a-InGaZnO (In:Ga:Zn = 1:1:2), In atom (neighbours O at 2.14, 2.16, 2.17, 2.23, 2.28 and 2.31 Å; nearest metal Zn at 2.79 Å; 3.24 Å from the defect) at interstitial H (charge +1; as a hydroxyl; nearest metals Zn at 2.3 Å, Ga at 2.4 Å, Ga at 2.7 Å, Zn at 2.9 Å and Zn at 3.1 Å)
functional: HSE06 on r2SCAN geometries
remark: such values missed their lab check, which had only other elements; a learned potential made the glass; includes a lasting rearrangement of the glass
indium-115 quadrupolar coupling C_Q: -119 MHz
η (EFG): 0.67

the reaction HCOOH* + O* → HCOO* + OH* on Mo(110) precovered with 6.2 O per nm², 1.12 nm² cell
functional: RPBE//rev-vdW-DF2
remark: the layer rearranges into a higher form than its reference, and a lower one may exist
activation barrier from reactants adsorbed at infinite separation: 0.15 eV
reverse activation barrier from the separately adsorbed products: 0.65 eV
change in transition-state energy from the clean surface, with both energies relative to the gas: 0.78 eV

the 180° domain wall on (010) in polar orthorhombic (Pca21) HfO2, with the tetragonal pattern reversed and the polar layers in register, which is locally Pbca, strained across the polar axis by +3% along a and 0% along b
functional: r2SCAN+rVV10
remark: not checked against measurements
calculated band gap Eg (of a single domain, on the supercell's k-mesh): 4.99 eV
calculated band gap Eg (with the walls, on the supercell's k-mesh): 4.87 eV
valence band maximum referenced to the monodomain VBM: 0.00 eV
conduction band offset relative to a single domain: -0.13 eV

Co transport along the Σ9 (221) symmetric [11̄0]-tilt grain boundary in face-centered cubic Cu
functional: RPBE
remark: the same calculation in r2SCAN missed its lab check
ΔE_seg (reference: most stable solute site in bulk Cu, negative = segregation favored): -0.01 eV

InGaZnO₄ with an amorphous structure, Zn atom (bonded to 4 O at 1.88 to 2.01 Å), sample 2, generated by quenching, no defect introduced
functional: r2SCAN with semicore states
remark: such values missed their lab check; a learned potential made the glass
⁶⁷Zn C_Q: 20.2 MHz

bare TiN(100) surface, reaction Ru(chd)(CO)3 → Ru(chd)(CO)2* + CO* (Ru(chd)(CO)3 = tricarbonyl(1,3-cyclohexadiene)ruthenium) at a full inhibitor layer of acetic acid (bound by AcOH → C2H3O2* + ½ H2; 5.6 per nm²), less one molecule per cell,, 1.78 nm² periodic slab, gas held at 10 Pa
functional: transition-state theory on optB88-vdW//r2SCAN+rVV10
remark: not checked against measurements; from a constrained structure, not a true saddle; its electronic state is in doubt; with estimated vibrations
log10 kr (reverse reaction, kr in s⁻¹) at 250 °C: 7.4

gas-phase reaction AlH2(CH3CH(CH3)O) → AlH2(CH3) + CH3CHO
functional: ωB97M(2)//PBE0-D3(BJ)
remark: not checked against measurements
enthalpy change for the reaction at 298 K: 175.6 kJ/mol

a-SiO₂ (4.1 OH/nm²), surface O atom (bonded to Si, and to Si of the adsorbate; 0.4 Å below the adsorbate-free surface's top heavy atom) beside the adsorbed product of the step O-SiCl3* + H2O → O-SiCl2(OH)* + HCl (earlier: SiCl4 binds at O-H and loses Cl as HCl), areal coverage of 0.69 per square nanometer
functional: r2SCAN+rVV10
remark: one small patch, and a learned potential made the glass; the surface is metastable, as it has a lower form; the product may have lower forms
d_O-Si: 1.62 Å
oxygen–silicon bond distance to the adsorbate: 1.62 Å